Computed values

Q: What does DFT-r2SCAN give for tetragonal Fe₂MnV₃ (space group P4/mmm, #123)?
A: The vanadium 3d density of states at the Fermi energy per eV per vanadium atom is 0.46, the manganese 3d density of states at the Fermi energy per eV per manganese atom is 0.26 and the iron 3d density of states at the Fermi energy per eV per iron atom is 0.27.

Q: What does DFT-r2SCAN give for HfZrNi (space group Fmmm)?
A: The hafnium 5d density of states at the Fermi energy per eV per hafnium atom is 0.88, the zirconium 4d density of states at the Fermi energy per eV per zirconium atom is 0.73 and the nickel 3d density of states at the Fermi energy per eV per nickel atom is 0.30.

Task: estimate the r2SCAN+rVV10 result for rhombohedral AsInY₂ (space group R3̄m, #166).
Answer: yttrium 4d density of states at the Fermi energy per eV per yttrium atom 0.46, indium 5s density of states at the Fermi energy per eV per indium atom 0.022, indium 5p density of states at the Fermi energy per eV per indium atom 0.53, arsenic 4s density of states at the Fermi energy per eV per arsenic atom 0.003 and arsenic 4p density of states at the Fermi energy per eV per arsenic atom 0.079

Task: estimate the DFT-r2SCAN result for monoclinic La₂RhSi₂ (space group C2/m, #12).
Answer: lanthanum 5d density of states at the Fermi energy per eV per lanthanum atom 0.84, lanthanum 4f density of states at the Fermi energy per eV per lanthanum atom 0.096, rhodium 4d density of states at the Fermi energy per eV per rhodium atom 0.61 and silicon 3p density of states at the Fermi energy per eV per silicon atom 0.55

Q: What does DFT-r2SCAN give for orthorhombic As₂Ti (space group Pnnm, #58)?
A: The titanium 3d density of states at the Fermi energy per eV per titanium atom is 0.30, the arsenic 4s density of states at the Fermi energy per eV per arsenic atom is 0.012 and the arsenic 4p density of states at the Fermi energy per eV per arsenic atom is 0.099.

Q: What does DFT-r2SCAN give for orthorhombic GeLa₂Ni (space group Pnma, #62)?
A: The lanthanum 5d density of states at the Fermi energy per eV per lanthanum atom is 0.68, the lanthanum 4f density of states at the Fermi energy per eV per lanthanum atom is 0.074, the nickel 3d density of states at the Fermi energy per eV per nickel atom is 0.31, the germanium 4s density of states at the Fermi energy per eV per germanium atom is 0.012 and the germanium 4p density of states at the Fermi energy per eV per germanium atom is 0.28.

Task: estimate the DFT-r2SCAN result for monoclinic AsRh₂Sn (space group P2₁/m, #11).
Answer: rhodium 4d density of states at the Fermi energy per eV per rhodium atom 0.19, tin 5s density of states at the Fermi energy per eV per tin atom 0.019, tin 5p density of states at the Fermi energy per eV per tin atom 0.13, arsenic 4s density of states at the Fermi energy per eV per arsenic atom 0.026 and arsenic 4p density of states at the Fermi energy per eV per arsenic atom 0.14

Q: What does DFT-r2SCAN give for orthorhombic In₄Y (space group Imma, #74)?
A: The yttrium 4d density of states at the Fermi energy per eV per yttrium atom is 0.46, the indium 5s density of states at the Fermi energy per eV per indium atom is 0.091 and the indium 5p density of states at the Fermi energy per eV per indium atom is 0.21.

Q: What does DFT-r2SCAN give for tetragonal HfMn₂Ti (space group P4/mmm, #123)?
A: The hafnium 5d density of states at the Fermi energy per eV per hafnium atom is 0.83, the titanium 3d density of states at the Fermi energy per eV per titanium atom is 1.05 and the manganese 3d density of states at the Fermi energy per eV per manganese atom is 0.88.

Q: What does DFT-r2SCAN give for orthorhombic CrGe (space group Amm2, #38)?
A: The chromium 3d density of states at the Fermi energy per eV per chromium atom is 0.70, the germanium 4s density of states at the Fermi energy per eV per germanium atom is 0.037 and the germanium 4p density of states at the Fermi energy per eV per germanium atom is 0.33.

Q: What does r2SCAN+rVV10 give for orthorhombic AuN₂Sr₄ (space group Cmcm, #63)?
A: The strontium 4d density of states at the Fermi energy per eV per strontium atom is 0.29, the gold 5d density of states at the Fermi energy per eV per gold atom is 0.020 and the nitrogen 2p density of states at the Fermi energy per eV per nitrogen atom is 0.21.

Q: What does DFT-r2SCAN give for tetragonal AlNi₁₄Ti (space group P4/mmm, #123)?
A: The titanium 3d density of states at the Fermi energy per eV per titanium atom is 0.41, the nickel 3d density of states at the Fermi energy per eV per nickel atom is 1.11 and the aluminum 3p density of states at the Fermi energy per eV per aluminum atom is 0.19.

Q: What does DFT-r2SCAN give for Mg5Ru (space group C2/m)?
A: The ruthenium 4d density of states at the Fermi energy per eV per ruthenium atom is 0.79.

Q: What does DFT-r2SCAN give for orthorhombic AuNiRhZr (space group Pmmm, #47)?
A: The zirconium 4d density of states at the Fermi energy per eV per zirconium atom is 0.17, the nickel 3d density of states at the Fermi energy per eV per nickel atom is 0.15, the rhodium 4d density of states at the Fermi energy per eV per rhodium atom is 0.042 and the gold 5d density of states at the Fermi energy per eV per gold atom is 0.026.

Task: estimate the DFT-r2SCAN result for tetragonal Ga₆NbZr (space group P4/mmm, #123).
Answer: zirconium 4d density of states at the Fermi energy per eV per zirconium atom 0.40, niobium 4d density of states at the Fermi energy per eV per niobium atom 0.47, gallium 4s density of states at the Fermi energy per eV per gallium atom 0.007 and gallium 4p density of states at the Fermi energy per eV per gallium atom 0.065

Task: estimate the DFT-r2SCAN result for orthorhombic CaCu₆Mg₆ (space group Immm, #71).
Answer: calcium 3d density of states at the Fermi energy per eV per calcium atom 0.75 and copper 3d density of states at the Fermi energy per eV per copper atom 0.078